DFT results

A substitutional F impurity at the S site in orthorhombic AuAsS (space group #29) was studied in DFT-HSE06, where its transition level ε(0/1+) measured from the VBM equals 0.43 eV, its transition level ε(0/1+) measured down from the CBM equals 0.41 eV, its transition level ε(1−/0) measured from the VBM equals 0.51 eV and its transition level ε(1−/0) measured down from the CBM equals 0.33 eV.
A H interstitial defect in trigonal YCaLiBr6 (space group #163) (in the growth regime where the defect forms most readily) was studied in r2SCAN+rVV10 with HSE06 band edges, where its defect formation energy of the +1 charge state for EF at the valence band edge equals -0.52 eV, its defect formation energy of the 0 charge state for EF at the valence band edge equals 2.98 eV and its defect formation energy of the -1 charge state for EF at the valence band edge equals 5.37 eV.
A (102)-oriented surface of tetragonal HZO (HfZrO4) (space group #115) (a half-occupied layer of O termination above a half-occupied layer of O and Hf, from the bulk band edges) was studied in DFT-r2SCAN, where its ionization potential equals 8.30 eV.
Within r2SCAN with HSE06 band edges, a substitutional Al impurity at the Mg site in monoclinic Be2MgS3 (space group #9) (in the growth regime where the defect forms most readily) (remark: further charges may be stable) is found to have a formation energy for EF in the middle of the band gap of -0.58 eV.
scheelite-type lithium scandium tetrafluoride(101) surface (F termination above Li) was studied in DFT-r2SCAN, where its change in distance of the outermost F atoms from the slab midplane on relaxation equals -0.07 angstrom.
A substitutional Mg impurity at the Dy site in tetragonal DyPS4 (space group #142) (Wyck. 8a, frac. coords. 0 0.25 0.38, most defect-favoring growth limit) was studied in r2SCAN with HSE06 band edges, where its formation energy for EF in the middle of the band gap equals 0.56 eV.
Within DFT-HSE06, LT-zirconium molybdate(010) surface (a half-occupied layer of O termination above O, Mo, 2 O, Zr, a half-occupied layer of O and O, from the bulk band edges) is found to have an electron affinity of 6.52 eV.
The (110) surface of Ti6AuGa (space group Pm-3) (ending in 2 Ti over AuGa) was studied in DFT-r2SCAN, where its workfunction equals 3.55 eV.
Within r2SCAN+rVV10, triclinic HfS2Br2 (space group #2) is found to have an enthalpy of formation of -1.32 eV atom⁻¹.
TiNiSi-type SnPtLa(001) surface (La termination above PtSn) was studied in DFT-r2SCAN, where its change in distance of the outermost La atoms from the slab midplane on relaxation equals -0.21 angstrom.
orthorhombic Hg2MgS3(010) surface (space group #44) (HgS termination above MgS) was studied in r2SCAN+rVV10, where its surface energy γ equals 0.39 J/m^2.
A substitutional S impurity at the O site in α-PbO2-type stannic oxide (space group #60) was studied in DFT-HSE06 (remark: further charges may be stable), where its transition level ε(2+/4+) measured from the VBM equals 1.37 eV, its transition level ε(2+/4+) measured down from the CBM equals 1.76 eV, its transition level ε(0/2+) measured from the VBM equals 1.96 eV and its transition level ε(0/2+) measured down from the CBM equals 1.17 eV.